{"compound": "In3AlAs4", "space_group": "P-43m", "system": "Sr on Al's site, an ordered alloy", "method": "HSE06 hybrid DFT", "nearest-neighbour Sr–As distance, charge state 0 [Å]": 2.92, "off-centre displacement of the Sr atom at charge 0 [Å]": 0.60, "nearest-neighbour Sr–As distance, charge state -1 [Å]": 2.90, "off-centre displacement of the Sr atom at charge -1 [Å]": 0.41}